Computed values

Formula  Case  Theory  Remark  Nearest-neighbour Sc distance of the extra N after relaxation [Å]  Distance from the added N to the nearest N (after relaxation) [Å]  Nearest-neighbour Al distance of the extra N after relaxation [Å]
wurtzite-type Al₀.₆₇Sc₀.₃₃N(0001) capacitor with Ti-terminated TiN(111) electrodes at zero bias  8 cation planes thick, ordered alloy with zigzag chains of the rarer cation, rock-salt TiN strained to fit the film, abrupt single-domain model, polarized from bottom to top, with one added N atom in the layer of cation plane 7 from the bottom, one per 55 Å², neutral cell  r²SCAN+rVV10  not checked against measurements; the electrode is strained by up to 5.6%; the defect may be spread over several sites  1.96  1.70  1.93